DFT results

DFT-r2SCAN gives Hf3AlC2 (#166) a volume of 15.2 Å³ per atom.

r2SCAN+rVV10 predicts that LiSn2O3(OH)3 (#31) has a calculated density of 5.28 g cm⁻³, an energy relative to competing phases of 10 meV/atom and a cohesive energy per atom of 4.36 eV atom⁻¹.

DFT-HSE06 gives Na3Zn2SbO6 (#12) a theoretical min. direct gap of 4.12 eV.

DFT-r2SCAN predicts that RbAg2AsS4 (I-42m) has a formation energy per atom of -0.47 eV atom⁻¹.

DFT-r2SCAN gives SrCa3Cu4N4 (#111) a shear modulus μ of 50 GPa and a Young's modulus of elasticity of 128 GPa.

r2SCAN+rVV10, without spin-orbit coupling, averaged at 300 K, over all directions gives BiTiRuO6 (#149) an average hole effective mass of 0.61 m₀.

G₀W₀@r2SCAN (with r2SCAN's spin-orbit coupling added) gives LiAlGeSiN4 (#7) a theoretical lowest direct G₀W₀ quasiparticle gap including SOC of 6.03 eV and a theoretical G₀W₀+SOC gap difference Eg(direct) − Eg(fundamental) of 0.09 eV.

DFT-r2SCAN predicts that HgTiO3 (P21/c) has a formation energy per atom of -2.10 eV atom⁻¹.

DFT-r2SCAN predicts that LuHfCuAl3 (R3m) has a shear modulus μ of 80 GPa and a Young's modulus of elasticity of 194 GPa.

DFT-r2SCAN gives the (01-13) surface of ThAl2Ge2 (#164) a surface energy σ of 0.74 J/m^2.

DFT-HSE06 predicts that CuVS3 (#62) has a theoretical bandgap of 0.74 eV.

DFT-HSE06 gives arsenic pentoxide (#15) a theoretical bandgap of 4.01 eV.

DFT-r2SCAN gives the (0001) surface of RbInO2 (#166) a surface energy σ of 0.66 J/m^2.

DFT-r2SCAN predicts that TaNi (#63) has a calculated density of 13.94 g cm⁻³, an energy relative to competing phases of 107 meV/atom, a cohesive energy per atom of 6.49 eV atom⁻¹ and a N(EF) of 0.77 per eV per atom.

DFT-r2SCAN gives TiO (R-3) a FM stabilisation energy against the most favourable competing order of 6 meV per magnetic atom.

DFT-PBEsol predicts that CdTe2 (#58) has a shear modulus μ of 9 GPa and a Young's modulus of elasticity of 24 GPa.

r2SCAN+rVV10 predicts that zinc-blende scandium phosphide has a shear modulus μ of 11 GPa and a Young's modulus of elasticity of 30 GPa.

DFT-r2SCAN gives Sc2AsS (#129) a bulk modulus B of 97 GPa.

DFT-HSE06 predicts that BaInI3 (#62) has a theoretical bandgap of 2.61 eV.

DFT-r2SCAN gives Rb2ZrTe3O12 (#166) a shear modulus μ of 83 GPa and a Young's modulus of elasticity of 201 GPa.

DFT-r2SCAN gives 3R-silver nickelate a formation energy per atom of -0.80 eV atom⁻¹.

DFT-r2SCAN predicts that ThFe2B2 (Fddd) has a total magnetic moment per atom of 0.00 μ_B/atom.

r2SCAN+U+rVV10 predicts that Co8(HPO2Cl)(H2PO2)7Cl8·8H2O (P1) has a shear modulus μ of 10 GPa and a Young's modulus of elasticity of 27 GPa.

DFT-r2SCAN gives TiRu2OsAl2 (#65) a bulk modulus B of 234 GPa.

the study of a defect (r2SCAN, against HSE06's band edges) gives the H_i defect in Cu3Cd2Zn2Al3Te8Se2 (#5) a defect formation energy (DFE) with EF at the center of the band gap, under defect-favoring growth conditions of 1.76 eV.

DFT-r2SCAN gives K3Cu3W2S7 (P21) a formation energy per atom of -0.86 eV atom⁻¹.

r2SCAN+rVV10 predicts that the (0001) surface of HfZrSe2S2 (#156) has a surface energy σ of 0.16 J/m^2.

DFT-r2SCAN predicts that MgVSi2O6 (#15) has a shear modulus μ of 81 GPa and a Young's modulus of elasticity of 200 GPa.

DFT-r2SCAN predicts that Re5CN2 (#194) has a formation energy per atom of 0.03 eV atom⁻¹.

DFT-r2SCAN gives ThNTe (#129) a calculated density of 8.68 g cm⁻³, a cohesive energy per atom of 5.86 eV atom⁻¹ and a N(EF) of 0.147 per eV per atom.

DFT-r2SCAN gives Nb3Rh (#123) a calculated density of 9.37 g cm⁻³, an energy relative to competing phases of 99 meV/atom, a cohesive energy per atom of 6.40 eV atom⁻¹ and a N(EF) of 0.74 per eV per atom.

DFT-r2SCAN gives BaCa10Y2Hf16Cu6Te12Se (#123) (remark: the magnetic order is undecided) a total magnetic moment per atom of 0.05 μ_B/atom.